First-principles data

According to r2SCAN+rVV10//rev-vdW-DF2, the reaction Ta(CO)* → Ta* + CO* on N-terminated ε-TaN(10-11) (remark: this method puts whole depositions too far uphill) has a surface reaction energy ΔE, each adsorbate in its own cell of 1.29 eV.
According to RPBE//r2SCAN+rVV10, the reaction W(CO)5* → W(CO)4* + CO* (further dissociation; following W(CO)6 → W(CO)5* + CO*; the grafted W is bonded to four Ru of the surface) on bare Ru(0001) surface (1.01 nm² slab cell) (remark: not checked against measurements; the initial surface has a lower form) has a net energy change on reaction, ΔE of -0.27 eV.
At the RPBE//rev-vdW-DF2 level, CCHCHCHC(ads) → CCHCHCC(ads) + H(ads) on the Mo(110) surface (remark: not checked against measurements) shows a surface reaction energy ΔE, each adsorbate in its own cell of -0.30 eV.
According to r2SCAN+rVV10, the reaction hexyne → C6H9* + H* (by C-H scission; hexyne = 3-hexyne) on bare Co(0001) (0.84 nm² cell) (remark: not checked against measurements) has a ΔE, separated reactants → adsorbed products, annealed surface of -2.97 eV.
At the RPBE//rev-vdW-DF2 level, the reaction MoO2Cl2* + SiH3* → MoO2Cl* + SiH3Cl* on Si-terminated Mo3Si(110) (remark: this method puts whole depositions too far uphill) shows a surface reaction energy ΔE, each adsorbate in its own cell of -0.82 eV.
According to r2SCAN+rVV10//rev-vdW-DF2, the reaction Cu(P(CH3)3)(acac)* → Cu(P(CH3)3)* + acac* on Cu(111) (acac: acetylacetonate) (remark: this method puts whole depositions too far uphill) has a surface reaction energy ΔE, each adsorbate in its own cell of 0.28 eV.
At the HSE06-D3(BJ)//r2SCAN+rVV10 with a ωB97M-V cluster correction level, the etch step (*Si)SiF3 → *SiF + SiF2(g) (SiF2 leaving; once the site has reacted with 2 F2) on Si(111) with every top Si atom bearing a single F (lateral cell area of 1.15 nm²) (remark: r2SCAN+rVV10 missed its lab check on desorption; an adsorbed atom starts beneath the surface) shows a reaction energy to the separated products of 1.59 eV and an E$_{des}$ of the gaseous product of 0.38 eV.
According to HSE06-D3(BJ)//r2SCAN+rVV10, the reaction O-H* + SiH3Cl → O-SiH3* + HCl on a-Al$_{2}$O$_{3}$ slab with 7.2 surface OH per nm² (lateral cell area: 1.11 nm²) (remark: not checked against measurements; one patch of a glass that a learned potential made; other bonds change too; the slab has a lower form) has a reaction energy with the products still adsorbed, referenced to the separated reactants of -0.75 eV, an overall energy change of reaction from isolated reactants to isolated products of -0.49 eV and a by-product desorption energy of 0.26 eV.